Calculated properties

## AlGa3AsSb3 [Pmm2]
DFT (PBEsol) results
volume: 27.1 Å³ per atom

## Nb₄CuAl intermetallic [I422]
SevenNet-0 (machine-learned potential) results
volume: 16.7 Å³ per atom

## Ti₃TeS₅ [Cm]
rVV10 results
volume: 21.2 Å³ per atom

## ScSb₃Se₄Te₂ [Pm]
rev-vdW-DF2 results
volume: 29.0 Å³ per atom